First-principles data

GGA-PBEsol predicts that rocksalt KCl has a highest zone-center phonon frequency of the computed cell of 148.9 cm-1.
PBEsol+D3 gives AlBP2 (P-4m2) a highest zone-center phonon frequency of the computed cell of 684.9 cm-1.
PET-MAD-S 1.6 (machine-learned potential) gives HfTiZr2Nb2N6 (Amm2) a highest zone-center phonon frequency of the computed cell of 571.6 cm-1.
SevenNet-0 (machine-learned potential) predicts that Cs2PdHgI5Cl (Fmm2) has a highest zone-center phonon frequency of the computed cell of 233.8 cm-1.
PET-OMat-S (machine-learned potential) predicts that zincblende SiGe has a highest zone-center phonon frequency of the computed cell of 398.8 cm-1 and an alloy formation energy referenced to the Fd-3m phases of silicon and germanium of 25.55 meV per atom.
GGA-PBE predicts that MgZn3O4 (Pm-3m) has a highest zone-center phonon frequency of the computed cell of 455.8 cm-1 and a ΔE_mix vs. Fm-3m ZnO and Fm-3m MgO of -4.057 meV per atom.
r²SCAN predicts that an atomically thin sheet of HfZr2S6 has a highest zone-center phonon frequency of the computed cell of 341.9 cm-1.
GFN1-xTB (tight binding) predicts that CuAgBr2 (P-4m2) has a highest zone-center phonon frequency of the computed cell of 180.3 cm-1.
GGA-PBE gives AlGa2P3 (Cmc21) a highest zone-center phonon frequency of the computed cell of 422.5 cm-1 and a ΔE_mix vs. P63mc GaP and P63mc AlP of 2.617 meV per atom.
MACE-MPA-0+D3(BJ) (machine-learned potential) gives Sr4HfZrSn2O12 (I4/m) a highest zone-center phonon frequency of the computed cell of 774.0 cm-1 and a ΔE_mix vs. P4/m Sr2HfSnO6 and P4/m Sr2ZrSnO6 of 0.645 meV per atom.
rigid-ion Morse (force field) predicts that SnGeO4 (Cmmm) has a highest zone-center phonon frequency of the computed cell of 917.3 cm-1.
PET-OMAD-S (machine-learned potential) predicts that SnPbSe2 (P4/mmm) has a highest zone-center phonon frequency of the computed cell of 93.94 cm-1.
GGA-PBE gives CuAu-ordered Ga2AsP (P-4m2) a highest zone-center phonon frequency of the computed cell of 331.7 cm-1 and a ΔE_mix vs. F-43m GaP and F-43m GaAs of 9.404 meV per atom.
GGA-PBEsol gives rosiaite-type SrSb2O6 a highest zone-center phonon frequency of the computed cell of 647.6 cm-1.
LDA gives ZnCdTe2 (P-4m2) a highest zone-center phonon frequency of the computed cell of 175.6 cm-1 and a ΔE_mix vs. F-43m CdTe and F-43m ZnTe of 10.57 meV per atom.
GGA-PBE predicts that MnNiTi2O6 (R3) (remark: not the ground state) has a highest zone-center phonon frequency of the computed cell of 713.6 cm-1, a largest atomic spin magnetic moment of 3.922 μ_B and a ΔE_mix vs. R3c MnTiO3 and R3c NiTiO3 of 9.922 meV per atom.